{"compound": "Rh(acac) adsorbed on Rh(211)", "system": "acac: acetylacetonate", "method": "rev-vdW-DF2", "shortest bond between an Rh atom of the adsorbate and an Rh atom of the surface [Å]": 2.54, "shortest C–Rh bond length between adsorbate and surface [Å]": 2.15, "shortest O–Rh bond length between adsorbate and surface [Å]": 2.18, "longest C–C bond in the adsorbed species [Å]": 1.51, "longest rhodium-oxygen bond length in the adsorbate [Å]": 2.17, "longest carbon-oxygen bond length in the adsorbate [Å]": 1.36}